Relaxed structures from a DFT study of interstitial Be at the perfect screw dislocation in Si (Fd-3m)

They can include metastable forms and reference structures, such as a clean host or a free molecule. Learned potentials proposed many of the starting structures, and made any amorphous part.

The defect in the dipole's cell (BeSi576), relaxed in r2SCAN:
577
Lattice="20.3435 -18.8596 1.9249 19.8426 18.8596 -1.9245 0 0 15.3992" pbc="T T T"
Si 28.889 9.813 -0.953
Si 13.283 8.969 -0.693
Si 26.656 9.072 -0.731
Si 13.278 6.613 -0.626
Si 15.503 9.774 -0.553
Si 24.412 13.011 -0.574
Si 17.762 5.876 -0.46
Si 24.434 5.929 -0.528
Si 19.973 9.04 -0.493
Si 22.194 9.846 -0.534
Si 15.504 12.132 -0.523
Si 22.189 12.204 -0.484
Si 19.98 6.684 -0.449
Si 17.723 12.934 -0.445
Si 17.791 3.522 -0.319
Si 17.704 15.289 -0.315
Si 19.914 16.105 -0.292
Si 13.571 -0.453 0.049
Si 15.735 0.363 -0.028
Si 39.059 0.385 0.006
Si 19.851 18.457 -0.047
Si 5.598 0.443 0.08
Si 24.659 -3.492 0.401
Si 13.505 -2.812 0.36
Si 5.487 2.788 0.357
Si 34.526 3.456 0.36
Si 28.848 0.497 0.478
Si 11.319 -3.702 0.644
Si 26.886 -2.687 0.55
Si 32.288 2.669 0.563
Si 7.719 3.512 0.607
Si 11.306 -6.021 0.719
Si 7.711 5.887 0.702
Si 29.146 -6.654 0.837
Si 29.997 6.671 0.871
Si 30.016 9.03 0.927
Si 9.055 -6.687 1.045
Si 9.925 6.657 1.048
Si 9.925 9.022 0.968
Si 31.358 -5.872 1.175
Si 27.751 5.987 1.176
Si 12.16 9.77 1.185
Si 25.544 9.851 1.24
Si 31.353 -3.484 1.271
Si 12.204 2.678 1.35
Si 27.728 3.663 1.268
Si 14.409 5.844 1.343
Si 25.545 12.215 1.301
Si 6.764 -2.663 1.378
Si 16.631 6.646 1.439
Si 23.32 6.708 1.408
Si 16.626 9.002 1.388
Si 23.317 9.065 1.374
Si 18.847 9.806 1.431
Si 14.38 12.918 1.388
Si 4.546 -3.486 1.499
Si 33.589 -2.783 1.527
Si 25.545 2.791 1.545
Si 14.425 3.486 1.492
Si 21.101 5.904 1.483
Si 18.84 12.161 1.473
Si 21.057 12.969 1.464
Si 10.286 -0.549 1.603
Si 18.915 2.735 1.638
Si 21.126 3.548 1.616
Si 21.031 15.322 1.603
Si 33.495 -0.437 1.85
Si 23.349 -0.381 1.92
Si 2.198 0.417 1.905
Si 12.405 0.354 1.883
Si 18.989 0.385 1.904
Si 25.521 0.432 1.856
Si 35.72 0.36 1.918
Si 16.782 -0.432 1.954
Si 6.678 -0.338 2.027
Si 19.156 -16.123 2.177
Si 21.368 -15.305 2.199
Si 21.281 -3.539 2.21
Si 16.832 -2.785 2.186
Si 21.348 -12.95 2.331
Si 19.088 -6.702 2.338
Si 21.307 -5.894 2.348
Si 14.62 -3.591 2.29
Si 23.492 -2.723 2.259
Si 35.647 2.703 2.255
Si 4.361 3.576 2.283
Si 16.875 -12.229 2.373
Si 23.566 -12.146 2.407
Si 16.871 -9.868 2.423
Si 23.567 -9.787 2.44
Si 19.094 -9.06 2.38
Si 14.631 -5.946 2.42
Si 14.646 -13.034 2.466
Si 25.792 -6.622 2.515
Si 10.155 -2.773 2.512
Si 12.41 -9.095 2.623
Si 25.786 -8.979 2.577
Si 12.416 -6.745 2.63
Si 28.044 -3.486 2.593
Si 31.145 3.505 2.588
Si 28.029 -5.855 2.706
Si 8.814 2.869 2.654
Si 31.144 5.864 2.719
Si 28.751 0.534 2.95
Si 8.712 0.563 2.93
Si 28.889 9.83 2.906
Si 7.934 -5.867 3.036
Si 11.058 5.851 3.041
Si 32.506 -6.735 3.097
Si 28.899 2.856 3.103
Si 26.658 9.074 3.144
Si 7.947 -3.497 3.154
Si 30.251 -2.76 3.232
Si 11.062 3.485 3.182
Si 13.284 6.634 3.226
Si 26.651 6.716 3.157
Si 13.279 8.996 3.157
Si 24.43 5.931 3.333
Si 15.504 9.781 3.295
Si 22.191 9.839 3.313
Si 15.499 12.138 3.324
Si 24.409 13 3.264
Si 34.716 -3.585 3.442
Si 17.755 5.868 3.387
Si 19.974 6.676 3.398
Si 19.97 9.033 3.354
Si 22.187 12.196 3.362
Si 17.719 12.939 3.404
Si 36.929 -2.784 3.55
Si 3.397 -2.717 3.482
Si 15.564 2.698 3.474
Si 17.78 3.512 3.526
Si 24.439 3.577 3.466
Si 17.699 15.295 3.536
Si 22.233 2.768 3.568
Si 19.909 16.108 3.562
Si 3.243 -0.377 3.819
Si 36.889 -0.432 3.79
Si 26.723 -0.344 3.78
Si 15.607 0.356 3.829
Si 22.291 0.417 3.83
Si 39.091 0.385 3.837
Si 19.841 18.458 3.83
Si 13.381 -0.46 3.931
Si 20.102 -0.403 3.857
Si 5.408 0.437 3.897
Si 32.482 0.37 3.877
Si 22.494 -16.093 4.098
Si 18.025 -15.344 4.132
Si 17.951 -3.57 4.126
Si 20.162 -2.755 4.104
Si 24.634 -3.491 4.247
Si 13.491 -2.804 4.208
Si 30.378 -0.556 4.193
Si 5.473 2.796 4.208
Si 34.519 3.49 4.247
Si 18.005 -12.989 4.276
Si 24.687 -12.93 4.334
Si 20.226 -12.18 4.265
Si 20.219 -9.823 4.307
Si 22.442 -9.018 4.35
Si 15.755 -6.728 4.332
Si 22.436 -6.66 4.299
Si 17.973 -5.925 4.256
Si 13.535 -12.242 4.438
Si 15.756 -9.085 4.364
Si 24.658 -5.852 4.396
Si 26.852 -2.673 4.374
Si 32.297 2.691 4.407
Si 26.91 -12.148 4.506
Si 13.537 -9.889 4.501
Si 26.911 -9.793 4.518
Si 11.259 -3.527 4.458
Si 7.658 3.686 4.493
Si 11.266 -5.902 4.555
Si 7.67 6.004 4.568
Si 29.149 -6.685 4.692
Si 30.007 6.662 4.705
Si 29.14 -9.043 4.765
Si 9.93 9.024 4.821
Si 30.015 9.023 4.772
Si 9.049 -6.666 4.904
Si 9.922 6.667 4.894
Si 31.402 -6.024 5.015
Si 27.79 5.894 5.037
Si 31.416 -3.705 5.086
Si 27.798 3.523 5.128
Si 12.163 9.765 5.061
Si 25.529 9.873 5.088
Si 6.774 -2.695 5.199
Si 12.214 2.649 5.228
Si 14.407 5.834 5.192
Si 16.626 8.998 5.234
Si 23.31 9.068 5.225
Si 25.53 12.227 5.154
Si 14.385 12.91 5.248
Si 4.553 -3.502 5.337
Si 14.433 3.471 5.346
Si 21.092 5.907 5.334
Si 16.631 6.64 5.288
Si 23.309 6.712 5.26
Si 18.848 9.804 5.279
Si 18.844 12.161 5.319
Si 21.064 12.972 5.311
Si 33.6 -2.812 5.374
Si 25.568 2.788 5.389
Si 21.042 15.328 5.449
Si 8.692 0.533 5.452
Si 18.902 2.736 5.487
Si 21.111 3.553 5.469
Si 33.664 -0.454 5.693
Si 6.573 -0.371 5.731
Si 18.968 0.385 5.731
Si 25.637 0.443 5.695
Si 16.779 -0.435 5.758
Si 23.429 -0.373 5.776
Si 2.202 0.416 5.805
Si 35.831 0.359 5.767
Si 12.303 0.324 5.877
Si 19.162 -16.125 6.019
Si 21.375 -15.313 6.043
Si 16.825 -2.785 6.027
Si 14.615 -3.595 6.135
Si 21.285 -3.532 6.064
Si 23.498 -2.717 6.116
Si 35.678 2.7 6.1
Si 4.358 3.574 6.138
Si 21.353 -12.958 6.179
Si 16.882 -12.212 6.225
Si 19.098 -9.051 6.233
Si 19.091 -6.695 6.192
Si 21.31 -5.888 6.201
Si 14.661 -13.014 6.325
Si 23.572 -12.154 6.256
Si 16.877 -9.855 6.276
Si 23.565 -9.799 6.289
Si 14.631 -5.949 6.261
Si 12.405 -9.089 6.446
Si 25.791 -9.016 6.421
Si 12.408 -6.732 6.433
Si 25.785 -6.655 6.358
Si 28.007 -3.508 6.409
Si 8.822 2.755 6.361
Si 31.116 3.483 6.441
Si 28.011 -5.873 6.546
Si 10.165 -2.883 6.505
Si 31.133 5.852 6.562
Si 30.372 -0.593 6.687
Si 28.887 9.82 6.75
Si 10.268 -0.577 6.781
Si 7.917 -5.861 6.896
Si 30.259 -2.902 6.93
Si 11.041 5.846 6.886
Si 32.512 -6.745 6.993
Si 7.917 -3.496 7.034
Si 11.03 3.478 7.005
Si 26.645 6.731 6.963
Si 13.284 8.965 7.01
Si 26.653 9.079 6.969
Si 28.904 2.762 7.063
Si 13.279 6.61 7.075
Si 15.505 9.768 7.145
Si 24.411 13.013 7.125
Si 17.761 5.877 7.24
Si 24.431 5.932 7.174
Si 19.971 9.04 7.207
Si 22.193 9.847 7.166
Si 15.507 12.123 7.173
Si 22.188 12.205 7.216
Si 34.716 -3.595 7.296
Si 3.416 -2.718 7.323
Si 15.579 2.707 7.335
Si 24.445 3.578 7.306
Si 19.978 6.684 7.252
Si 17.724 12.93 7.253
Si 36.925 -2.788 7.407
Si 22.233 2.769 7.408
Si 17.789 3.523 7.383
Si 17.705 15.284 7.382
Si 19.915 16.104 7.407
Si 32.404 0.314 7.574
Si 22.268 0.416 7.649
Si 13.572 -0.452 7.75
Si 3.375 -0.375 7.679
Si 20.068 -0.403 7.693
Si 26.65 -0.374 7.711
Si 36.88 -0.44 7.677
Si 15.737 0.365 7.673
Si 39.067 0.385 7.706
Si 19.853 18.455 7.654
Si 5.599 0.442 7.78
Si 22.489 -16.09 7.957
Si 18.044 -15.339 7.98
Si 17.941 -3.565 7.974
Si 20.152 -2.753 7.952
Si 28.769 0.539 7.958
Si 18.014 -12.985 8.122
Si 20.232 -12.179 8.112
Si 22.436 -6.664 8.149
Si 17.965 -5.921 8.107
Si 24.639 -3.506 8.095
Si 13.506 -2.811 8.06
Si 5.486 2.787 8.057
Si 34.527 3.469 8.08
Si 24.689 -12.93 8.194
Si 20.223 -9.824 8.155
Si 15.751 -9.082 8.216
Si 22.443 -9.02 8.198
Si 15.746 -6.725 8.184
Si 24.659 -5.864 8.241
Si 26.859 -2.699 8.236
Si 32.311 2.641 8.206
Si 13.523 -12.23 8.289
Si 13.523 -9.866 8.349
Si 11.32 -3.701 8.344
Si 7.718 3.51 8.307
Si 26.904 -12.13 8.404
Si 26.907 -9.78 8.396
Si 11.307 -6.02 8.419
Si 7.71 5.885 8.403
Si 29.145 -6.677 8.537
Si 29.144 -9.039 8.616
Si 30.013 6.673 8.553
Si 30.021 9.031 8.624
Si 9.054 -6.681 8.746
Si 9.925 6.653 8.75
Si 9.925 9.017 8.671
Si 31.371 -5.934 8.869
Si 31.371 -3.574 8.946
Si 27.749 3.686 8.939
Si 27.761 6.006 8.87
Si 12.161 9.76 8.893
Si 25.542 9.858 8.939
Si 14.408 5.846 9.047
Si 25.543 12.22 9
Si 6.765 -2.664 9.079
Si 12.203 2.679 9.051
Si 16.631 6.646 9.14
Si 23.318 6.713 9.109
Si 16.625 9.002 9.089
Si 23.316 9.069 9.075
Si 18.846 9.806 9.132
Si 14.385 12.9 9.086
Si 4.545 -3.485 9.199
Si 33.589 -2.813 9.22
Si 25.564 2.797 9.232
Si 14.424 3.487 9.194
Si 21.101 5.906 9.186
Si 18.839 12.161 9.174
Si 21.056 12.969 9.165
Si 10.287 -0.549 9.303
Si 18.915 2.737 9.342
Si 21.127 3.549 9.321
Si 21.03 15.322 9.304
Si 33.491 -0.466 9.51
Si 25.497 0.439 9.548
Si 23.333 -0.38 9.622
Si 2.199 0.417 9.605
Si 12.406 0.355 9.584
Si 18.986 0.387 9.614
Si 35.712 0.35 9.606
Si 16.781 -0.43 9.66
Si 6.678 -0.338 9.727
Si 19.163 -16.123 9.874
Si 21.372 -15.305 9.898
Si 21.278 -3.539 9.91
Si 16.833 -2.784 9.888
Si 35.666 2.695 9.948
Si 21.348 -12.95 10.031
Si 19.089 -6.7 10.038
Si 21.307 -5.893 10.049
Si 14.621 -3.589 9.991
Si 23.488 -2.722 9.956
Si 4.362 3.577 9.983
Si 16.882 -12.22 10.071
Si 23.566 -12.147 10.107
Si 16.875 -9.862 10.123
Si 23.565 -9.79 10.139
Si 19.097 -9.057 10.08
Si 14.632 -5.944 10.12
Si 14.659 -13.027 10.162
Si 25.789 -6.63 10.212
Si 10.155 -2.772 10.212
Si 31.163 3.485 10.24
Si 12.414 -9.09 10.323
Si 25.784 -8.984 10.277
Si 12.418 -6.741 10.331
Si 28.036 -3.5 10.271
Si 28.025 -5.866 10.398
Si 8.813 2.869 10.354
Si 31.155 5.848 10.4
Si 28.799 0.555 10.454
Si 8.712 0.563 10.631
Si 28.893 9.826 10.605
Si 7.935 -5.865 10.739
Si 11.058 5.851 10.744
Si 32.509 -6.749 10.809
Si 28.923 2.856 10.76
Si 26.656 6.731 10.848
Si 26.659 9.084 10.841
Si 7.948 -3.496 10.856
Si 30.261 -2.813 10.86
Si 11.06 3.485 10.883
Si 13.282 6.636 10.932
Si 13.277 8.999 10.868
Si 24.437 5.937 11.029
Si 15.504 9.781 10.999
Si 22.19 9.841 11.014
Si 15.498 12.137 11.029
Si 24.409 13 10.966
Si 34.718 -3.609 11.133
Si 17.755 5.87 11.089
Si 19.974 6.678 11.099
Si 19.97 9.034 11.056
Si 22.187 12.197 11.063
Si 17.718 12.939 11.106
Si 36.927 -2.793 11.246
Si 3.396 -2.717 11.182
Si 15.564 2.698 11.176
Si 17.78 3.513 11.228
Si 24.458 3.583 11.158
Si 17.695 15.295 11.237
Si 22.249 2.769 11.267
Si 19.906 16.107 11.262
Si 26.78 -0.333 11.408
Si 3.243 -0.377 11.52
Si 36.879 -0.441 11.481
Si 32.493 0.347 11.536
Si 15.605 0.356 11.533
Si 22.305 0.419 11.543
Si 39.084 0.382 11.534
Si 19.834 18.457 11.529
Si 13.38 -0.459 11.632
Si 20.112 -0.4 11.566
Si 5.408 0.438 11.598
Si 30.376 -0.606 11.7
Si 22.496 -16.093 11.798
Si 18.037 -15.346 11.831
Si 17.955 -3.568 11.828
Si 20.167 -2.752 11.808
Si 24.643 -3.482 11.939
Si 13.491 -2.804 11.909
Si 5.473 2.797 11.909
Si 34.534 3.486 11.929
Si 18.008 -12.99 11.975
Si 24.688 -12.929 12.035
Si 20.228 -12.179 11.966
Si 20.222 -9.821 12.008
Si 22.444 -9.015 12.05
Si 15.757 -6.726 12.032
Si 22.441 -6.655 11.998
Si 17.975 -5.923 11.957
Si 13.54 -12.242 12.133
Si 15.758 -9.083 12.064
Si 24.664 -5.846 12.093
Si 26.863 -2.658 12.052
Si 32.317 2.681 12.062
Si 26.91 -12.147 12.206
Si 13.54 -9.889 12.2
Si 26.911 -9.792 12.219
Si 11.259 -3.526 12.159
Si 7.658 3.688 12.194
Si 11.267 -5.901 12.255
Si 7.67 6.007 12.269
Si 29.147 -6.681 12.39
Si 30.021 6.646 12.397
Si 29.14 -9.04 12.465
Si 9.929 9.031 12.522
Si 30.023 9.012 12.47
Si 9.052 -6.669 12.605
Si 9.922 6.672 12.595
Si 31.396 -6.009 12.716
Si 27.796 5.907 12.723
Si 31.402 -3.685 12.778
Si 27.821 3.54 12.782
Si 12.157 9.785 12.767
Si 25.531 9.873 12.79
Si 6.774 -2.695 12.899
Si 12.213 2.649 12.928
Si 14.408 5.833 12.894
Si 16.626 9 12.937
Si 23.311 9.069 12.925
Si 25.531 12.226 12.855
Si 4.552 -3.502 13.038
Si 14.433 3.47 13.047
Si 21.096 5.907 13.033
Si 16.63 6.641 12.99
Si 23.313 6.712 12.958
Si 18.848 9.806 12.98
Si 18.844 12.163 13.02
Si 14.382 12.918 12.951
Si 21.064 12.972 13.012
Si 33.602 -2.837 13.058
Si 25.596 2.799 13.081
Si 21.041 15.329 13.149
Si 8.692 0.533 13.152
Si 18.908 2.737 13.186
Si 21.119 3.552 13.165
Si 33.655 -0.489 13.359
Si 6.573 -0.371 13.432
Si 18.972 0.385 13.434
Si 25.731 0.459 13.369
Si 16.782 -0.435 13.459
Si 23.494 -0.363 13.47
Si 35.818 0.344 13.46
Si 2.198 0.416 13.505
Si 12.301 0.324 13.578
Si 19.167 -16.127 13.72
Si 21.378 -15.314 13.745
Si 16.826 -2.785 13.727
Si 14.616 -3.595 13.835
Si 21.3 -3.524 13.764
Si 23.52 -2.708 13.815
Si 35.678 2.684 13.783
Si 4.358 3.577 13.839
Si 21.354 -12.957 13.88
Si 16.883 -12.213 13.924
Si 19.101 -9.049 13.933
Si 19.097 -6.692 13.892
Si 21.318 -5.882 13.901
Si 14.662 -13.017 14.021
Si 23.573 -12.151 13.957
Si 16.879 -9.855 13.975
Si 23.568 -9.793 13.989
Si 14.632 -5.95 13.961
Si 12.408 -9.09 14.144
Si 25.795 -9.008 14.121
Si 12.409 -6.733 14.132
Si 25.792 -6.643 14.057
Si 28.008 -3.48 14.095
Si 8.822 2.756 14.06
Si 31.143 3.48 14.085
Si 28.017 -5.851 14.24
Si 10.165 -2.883 14.205
Si 30.314 -0.537 14.178
Si 31.122 5.854 14.285
Si 10.267 -0.577 14.481
Si 7.918 -5.862 14.595
Si 30.253 -2.829 14.618
Si 11.041 5.848 14.585
Si 32.5 -6.717 14.702
Si 7.917 -3.497 14.733
Si 11.03 3.48 14.704
Si 26.65 6.722 14.661
Si 28.826 2.767 14.757
Si 34.71 -3.587 14.999
Si 3.415 -2.719 15.023
Be 30.597 1.45 15.012
Si 15.581 2.705 15.032
Si 24.455 3.575 15.001
Si 36.922 -2.786 15.109
Si 22.242 2.768 15.104
Si 32.441 0.24 15.265
Si 22.299 0.415 15.338
Si 3.373 -0.375 15.378
Si 20.089 -0.402 15.386
Si 26.724 -0.352 15.422
Si 36.87 -0.437 15.378
Si 22.49 -16.09 15.66
Si 18.042 -15.344 15.678
Si 17.945 -3.565 15.673
Si 20.158 -2.753 15.65
Si 18.011 -12.989 15.822
Si 20.23 -12.179 15.812
Si 22.443 -6.657 15.848
Si 17.966 -5.922 15.806
Si 24.691 -12.926 15.894
Si 20.224 -9.823 15.855
Si 15.749 -9.087 15.915
Si 22.446 -9.015 15.898
Si 15.745 -6.728 15.883
Si 24.667 -5.853 15.942
Si 13.521 -12.241 15.985
Si 13.519 -9.873 16.048
Si 26.906 -12.124 16.104
Si 26.911 -9.771 16.096
Si 29.146 -9.022 16.316
